Simulation summary

indium gallium zinc oxide (InGaZnO4) [No. 10], Si_{Ga}-V_{Ga} complex, Ga and Zn ordered in rows, charge -1, spin 1/2, about C1 symmetry, nucleus: Zn with 4 O at 1.97 to 2.00 Å, 2.0 Å from the atom with the most spin | HSE06 hybrid DFT (remark: this charge is never the stable one) | quadrupole coupling constant of ⁶⁷Zn 10.1 MHz | quadrupole asymmetry parameter 0.54 | net unpaired spin inside the atomic Voronoi polyhedron 0.002 electrons | site-projected net spin of s character (PAW sphere) -0.004 electrons | integrated p spin density inside the atomic PAW sphere -0.005 electrons | d contribution to the site's PAW-sphere spin magnetisation 0.010 electrons
SiHOCH(CH3)2* → CH3CH(CH3)O* + SiH* on Si-terminated C54-TiSi2(111) | rev-vdW-DF2 | transition-state O–Si bond length for the bond being broken 2.07 Å | magnitude of the TS imaginary frequency with the slab atoms held fixed 72 cm⁻¹ | net Bader charge on the adsorbate in the activated complex -0.67 e | zero-point energy contribution to the forward activation barrier -0.03 eV
wurtzite BeO [P63mc], interstitial P | r2SCAN with HSE06 band edges (remark: a lower state may be missing; the host's gap may be too narrow) | transition level ε(+1/0) measured from the VBM 4.28 eV | donor ionization energy (+1/0) 5.29 eV | acceptor ionization energy (0/-1) 5.79 eV | transition level ε(0/-1) measured down from the CBM 3.77 eV
the aqueous cleavage of the Zr-O bond of Zr(OH)3-OSi(OH)3 (a cluster model of a silicate of Zr) by H2O2 (keeping its O-O bond), 3 further explicit waters, etchant at 1 mol/L, a path on which the metal first binds the new group | ωB97M-V/SMD//B3LYP-D4 (remark: this method missed its lab check; includes the metal's uptake of water; the metal may hold too few waters; forms with a further bridge, which can be much lower, were left out) | electronic energy of the third intermediate relative to the separated reactants (with the bond whole and a new group other than water on the metal) -102.1 kJ/mol | relative electronic energy of TS4 (Zr–O bond breaking, separated reactants set to zero) -88.9 kJ mol⁻¹ | electronic energy of the post-reaction complex with respect to the separated reactants -99.5 kJ mol⁻¹
Mo(110) with 5.4 Cl per nm² on its terrace, etch step *MoOCl3 + *Cl → MoOCl4(g) (the Mo is an adatom, and takes Cl from the terrace), 1.12 nm² cell | r2SCAN+rVV10 | ΔE_ZPE for the reaction to the separated products -0.02 eV
gaseous MoBr2(CO)3⁻, doublet, anion of: dibromotricarbonylmolybdenum | ωB97X-D3(BJ) | Hirshfeld ρs per Br atom 0.08 | lowest net spin Nα − Nβ on one CO ligand (Hirshfeld partitioning) 0.07 | maximum Hirshfeld spin on an individual carbonyl ligand 0.14
Si(111) with top-site Cl termination (one Cl per top Si atom) and 7.8 F per nm² substituted for Cl, removal of one surface atom as SiF4(g), 1.15 nm^2 surface supercell | r2SCAN+rVV10 (remark: not checked against measurements; an upper bound) | lowest removal energy found among the sites, with any ligands supplied by the surface 4.76 eV
gas-phase dissociative electron attachment e⁻ + GaMe2(OCH2CF3) → GaMe2 + OCH2CF3⁻ | r2SCAN-D4//ωB97X-D3(BJ) (remark: not checked against measurements) | thermodynamic energy threshold E_thr at 0 K 1.74 eV
a-InGaZnO (In:Ga:Zn = 2:2:1), In atom (bonded to 5 O at 2.02 to 2.30 Å), pristine structure from quench run 3 | r2SCAN meta-GGA (remark: such values missed their lab check, which had only other elements; a learned potential made the glass) | C_Q (e²qQ/h) of ¹¹⁵In -246 MHz | η (EFG) 0.77
isolated neutral Cd–Pt diatomic system, lowest-lying state found, measured from the free-atom dissociation limit | scalar-relativistic PBE0 (remark: not checked against measurements) | interaction potential at an internuclear distance of 0.9 Å 463.4 eV | interaction potential at an internuclear distance of 1 Å 293.0 eV
methylated amorphous SiO2 (a model of SiOCH), with 2.8 Si-CH3 and 1.4 OH per nm², reaction OH* + imidazole → N2C3H3* + H2O, 1.45 nm² cell, gas at 10 Pa | transition-state theory on r2SCAN+rVV10 (remark: not checked against measurements; one patch of a glass that a learned potential made; the slab may have a lower form) | Ea,des of the gaseous product at 250 °C (Arrhenius) 0.40 eV | log10 A (s⁻¹) for desorption of the gaseous product at 250 °C 15.1 | base-10 logarithm of the product desorption rate constant in s⁻¹ at 250 °C 11.2
otherwise adsorbate-free Ge(001)-(2×1), reaction SiH3* → SiH2* + H* (decomposition of an adsorbed fragment; the group's H moves to a surface Ge atom that is bonded to its site, and its Si atom bonds to a surface Ge atom that is bonded to its site) at neighbouring atoms of two dimers in one row (Ge-SiH3 and Ge-H), periodic surface cell, 2.56 nm² | HSE06-D3(BJ)//r2SCAN+rVV10 (remark: not checked against measurements; a state with two lone dangling bonds may have a lower, spin-polarized form) | ΔrE 0.09 eV